Calculated properties

gas-phase reaction Sc(iBu)3 → Sc(iBu)2 + iBu / PBE0-D3(BJ) / d$_{reactant}$(Sc-C), leaving ligand 2.188 Å / total Wiberg-Mayer bond order to the leaving ligand 0.70 / relaxed bond force constant k$_{relaxed}$ for the bond that dissociates 160 N/m / q$_{Bader}$(leaving ligand) in the reactant -0.61 e / D$_e$ to unrelaxed fragments 334 kJ/mol
the gas-phase reaction ScMe3 → ScMe2 + Me / PBE0-D3(BJ) / d$_{reactant}$(Sc-C), leaving ligand 2.185 Å / total Wiberg-Mayer bond order to the leaving ligand 0.78 / relaxed bond force constant k$_{relaxed}$ for the bond that dissociates 157 N/m / q$_{Bader}$(leaving ligand) in the reactant -0.64 e / D$_e$ to unrelaxed fragments 325 kJ/mol
the gas-phase reaction Sc(vinyl)Cl2 → ScCl2 + vinyl / PBE0-D3(BJ) / d$_{reactant}$(Sc-C), leaving ligand 2.097 Å / total Wiberg-Mayer bond order to the leaving ligand 0.76 / relaxed bond force constant k$_{relaxed}$ for the bond that dissociates 223 N/m / q$_{Bader}$(leaving ligand) in the reactant -0.54 e / D$_e$ to unrelaxed fragments 364 kJ/mol
gas-phase reaction ScCl3(C2H4) → ScCl3 + C2H4 / PBE0-D3(BJ) / d$_{reactant}$(Sc-C), leaving ligand 2.684 Å / total Wiberg-Mayer bond order to the leaving ligand 0.30 / q$_{Bader}$(leaving ligand) in the reactant 0.07 e / D$_e$ to unrelaxed fragments 90 kJ/mol